amorphous InGaZnO₄ with 6.9 OH/nm², reaction O-GaEt2* + H2O → O-GaEt(OH)* + C2H6 (co-reactant's ligand exchange; following O-H* + GaEt3 → O-GaEt2* + C2H6; the grafted Ga is bonded to two O of the surface), lateral cell area of 1.16 nm²
functional: r2SCAN+rVV10
remark: one patch of a glass that a learned potential made; other bonds change too
zero-point energy correction to the activation energy from the adsorbed state: -0.09 eV
ΔE_ZPE of adsorption, prior to reaction: 0.10 eV

clean Si(001)-(2×1), reaction H2O(g) → OH* + H* (dissociative adsorption) at neighbouring atoms of two dimers in one row (bare Si and bare Si), lateral cell area of 2.36 nm²
functional: r2SCAN+rVV10
zero-point energy correction to the activation energy from the adsorbed state: -0.15 eV
ZPE contribution to the saddle-point energy relative to the separated reactants: -0.04 eV
ΔE_ZPE of adsorption, prior to reaction: 0.11 eV

hydroxylated α-cristobalite SiO₂(101) with 4.9 single silanols per nm², etch step (*NH)2(*O)SiF + HF(g) → (*NH)(*O)SiF2···*NH2 (HF adding across the Si-N back bond; NH in place of two of the site's O neighbours), A = 1.63 nm² per surface cell
functional: r2SCAN+rVV10
zero-point correction to the activation barrier from the adsorbed state: -0.06 eV
change in zero-point energy from the separated reactants to the transition state: 0.03 eV
zero-point vibrational energy correction to the adsorption energy before reaction: 0.08 eV
ZPVE correction to ΔE_rxn (product relative to separated reactants): 0.17 eV

(0001) surface of β-Si₃N₄ covered by 6.0 NH₂ and 6.0 NH per nm², reaction N-H* + N-SiHCl2* → (N)2SiHCl* + HCl (later ligand exchange; following N-H* + SiHCl3 → N-SiHCl2* + HCl; the grafted Si is bonded to one NH of the surface), lateral cell area of 1.50 nm²
functional: r2SCAN+rVV10
remark: the saddle covers only a later part of the step
ΔZPE‡: -0.06 eV

hydroxylated anatase TiO2(001), with 4.7 terminal OH per nm², reaction (O)2TiCl2* + H2O → (O)2TiCl(OH)* + HCl (co-reactant's ligand exchange; following O-H* + TiCl4 → O-TiCl3* + HCl and then O-H* + O-TiCl3* → (O)2TiCl2* + HCl; the grafted Ti is bonded to two O of the surface), 1.28 nm² cell
functional: r2SCAN+rVV10
zero-point energy correction to the activation energy from the adsorbed state: -0.09 eV
ZPE contribution to the saddle-point energy relative to the separated reactants: 0.03 eV
ΔE_ZPE of adsorption, prior to reaction: 0.12 eV
ΔZPE of reaction (separated reactants → separated products): -0.06 eV

otherwise H-covered Ge(110), reaction SiH3Cl(g) → SiH2Cl* + H* (dissociative adsorption) at two bonded surface atoms (bare Ge and bare Ge), 1.36 nm² cell
functional: r2SCAN+rVV10
zero-point energy correction to the activation energy from the adsorbed state: -0.03 eV
ZPE contribution to the saddle-point energy relative to the separated reactants: -0.01 eV
ΔE_ZPE of adsorption, prior to reaction: 0.01 eV
ZPE(product) − ZPE(separated reactants): 0.03 eV

Ir(111) + 1.0 F nm⁻² (terrace), etch step *IrF2 + *F → IrF3(g) (the Ir is an adatom, and takes F from the terrace), A = 1.02 nm² per surface cell
functional: r2SCAN+rVV10
remark: the saddle may be that of another motion
zero-point energy correction to the barrier height: -0.01 eV

W(110) + 8.0 F nm⁻² (terrace), etch step *WO2 + *F → WO2F(g) (the W is an adatom, and takes F from the terrace), A = 1.13 nm² per surface cell
functional: r2SCAN+rVV10
zero-point energy correction to the barrier height: -0.02 eV

otherwise H-covered Si(001)-2×1, reaction B2H6(g) → BH3* + BH3(g) (dissociative adsorption; one BH3 stays on the C atom) at the two atoms of one dimer (bare Si and bare C), 2.36 nm² cell
functional: r2SCAN+rVV10
remark: the saddle covers only part of the step
zero-point energy correction to the activation energy from the adsorbed state: -0.02 eV
ZPE contribution to the saddle-point energy relative to the separated reactants: 0.00 eV

otherwise unpassivated Si(001)-(2×1) with Ge in the topmost layer, reaction PH* → P* + H* (decomposition of an adsorbed fragment; the group's H moves to a surface Ge atom that is bonded to its site) bridging neighbouring atoms of two dimers in one row (Ge and Ge), lateral cell area of 2.36 nm²
functional: r2SCAN+rVV10
remark: other bonds change too; the surface rearranged as it relaxed
ZPE correction to E_a (initial state of the path as reference): -0.08 eV

hydroxylated bixbyite In₂O₃(111) with 3.4×10¹⁴ cm⁻² bridging OH groups, reaction O-H* + Ti(OiPr)4 → O-Ti(OiPr)3* + iPrOH (first ligand exchange), lateral cell area of 1.78 nm²
functional: r2SCAN+rVV10
zero-point energy correction to the activation energy from the adsorbed state: 0.01 eV
ZPE contribution to the saddle-point energy relative to the separated reactants: 0.01 eV
ΔE_ZPE of adsorption, prior to reaction: 0.00 eV
ΔZPE of reaction (separated reactants → separated products): 0.03 eV

clean GaN(10-10), etch step CH2F2(g) → CH2F (on 1 N) + F (on 1 Ga) (CH2F2 breaking its C-F bond), 0.99 nm² slab model
functional: r2SCAN+rVV10
ZPE correction to the activation energy from the adsorbed state: -0.08 eV
vibrational zero-point correction to the saddle-point energy relative to the infinitely separated reactants: -0.04 eV
ΔZPE_ads (before reaction): 0.04 eV
ZPE correction to ΔE_rxn (product relative to separated reactants): 0.04 eV

hydroxylated monoclinic HfO2(-111), with 2.3 terminal OH and 2.3 bridging OH per nm², reaction (O)2Hf(NMe2)2* + H2O → (O)2Hf(NMe2)(OH)* + HNMe2 (co-reactant's ligand exchange; following O-H* + Hf(NMe2)4 → O-Hf(NMe2)3* + HNMe2 and then O-H* + O-Hf(NMe2)3* → (O)2Hf(NMe2)2* + HNMe2; the grafted Hf is bonded to four O of the surface), 1.31 nm² cell
functional: r2SCAN+rVV10
zero-point energy correction to the activation energy from the adsorbed state: -0.09 eV
ZPE contribution to the saddle-point energy relative to the separated reactants: 0.02 eV
ΔE_ZPE of adsorption, prior to reaction: 0.11 eV
ΔZPE of reaction (separated reactants → separated products): 0.05 eV

pristine MgO(100) surface, ligand transfer O* + NbF5 → O-NbF4* + F*, which hands F to a top Mg atom (originally bonded to 5 O), A = 1.41 nm² per surface cell
functional: r2SCAN+rVV10
remark: the saddle may be that of another motion
zero-point correction to the activation barrier from the adsorbed state: -0.01 eV
change in zero-point energy from the separated reactants to the transition state: 0.02 eV

AlF₃ (amorphous), ligand transfer F* + SiCl2(CH3)2 → Cl* + SiFCl(CH3)2, which hands Cl to a top Al atom (originally bonded to 5 F), A = 1.39 nm² per surface cell
functional: r2SCAN+rVV10
remark: one site of one small amorphous model
zero-point correction to the activation barrier from the adsorbed state: 0.00 eV
change in zero-point energy from the separated reactants to the transition state: 0.02 eV
zero-point vibrational energy correction to the adsorption energy before reaction: 0.03 eV
ΔZPE of reaction (separated reactants → separated products): 0.00 eV

clean Si(001)-(2×1) with one P substituted at the closest like top-layer site that is not bonded to the reaction site, reaction Si2H6(g) → Si2H5* + H* (dissociative adsorption) at the two atoms of one dimer (bare Si and bare Si), lateral cell area of 2.36 nm²
functional: r2SCAN+rVV10
zero-point energy correction to the activation energy from the adsorbed state: -0.02 eV
ZPE contribution to the saddle-point energy relative to the separated reactants: 0.00 eV
ΔE_ZPE of adsorption, prior to reaction: 0.02 eV
ZPE(product) − ZPE(separated reactants): 0.04 eV